C11H7Cl2NS in P21 by r2SCAN+rVV10 → Pugh ratio (K/G) 2.28, longitudinal speed of sound 3.38 km s⁻¹, shear sound velocity 1.78 km s⁻¹, Debye velocity 1.99 km s⁻¹, TD 262 K, minimum lattice thermal conductivity 0.75 W m⁻¹ K⁻¹